Computed values

With r2SCAN, we obtain for the (112) surface of GaCd4Hg2Li [I4/mcm] a surface energy of 0.43 J/m2.